We ran HSE06-D3(BJ)//r2SCAN+rVV10 on the reaction O-H* + TiCl4 → O-TiCl3* + HCl (first ligand exchange) on non-crystalline HfO₂ bearing 6.7 surface OH groups per nm² (cell area 1.19 nm²) (remark: not checked against measurements; one patch of a glass that a learned potential made) and found that its E(pre-reaction complex) − E(surface) − E(gas-phase reactant) is -2.33 eV, its E(separated products) − E(separated reactants) is -1.05 eV and its ΔE_rxn (separated reactants → separated products, best site found) is -1.70 eV.
We ran HSE06-D3(BJ)//r2SCAN+rVV10 on the reaction Ge2H6(g) → Ge2H5* + H* (dissociative adsorption) at the two atoms of the upper terrace's last dimer (bare Si and bare Si) on H-covered Si(001)-(2×1) with rebonded SB step edges, apart from the reacting sites (4.73 nm² supercell) (remark: r2SCAN+rVV10 missed its lab check on barriers) and found that its barrier height referenced to the adsorbed state is 0.15 eV, its transition-state energy relative to the separated reactants is -0.38 eV, its activation energy of the reverse reaction is 2.34 eV and its overall activation energy, largest rise from any state to a later one is 0.15 eV.
We ran r2SCAN+rVV10 on the band of the O-H stretch of OH bonded to Si (one mode per cell) at the reacting site before the step B-O-H* + Hf(NMe2)4 → B-O-Hf(NMe2)3* + HNMe2 (earlier: BCl3 binds at O-H and loses Cl as HCl, then H2O replaces the grafted group's Cl with OH, releasing HCl (twice)) on hydroxylated α-cristobalite SiO₂(101) (single silanols, 4.9 OH/nm²) (1.6 nm² surface cell) (remark: such values missed their lab check in r2SCAN+rVV10) and found that its harmonic vibrational frequency is 3769 cm^-1, its anharmonic wavenumber ν̃_anh (Morse approximation) is 3579 cm^-1 and its ν̃_harm with H replaced by ²H is 2745 cm^-1.
When wurtzite-type ZnO with calcium substituted on 25% of the cation sites ((0001)-oriented film at +2% biaxial strain, single Zn₃₆Ca₁₂O₄₈ special quasirandom structure) is calculated with PBEsol (remark: not checked against measurements), the static dielectric tensor component ε11 = ε22 at constant strain (3 ∥ c) is 9.55 and the static dielectric tensor component ε33 at fixed strain is 12.11.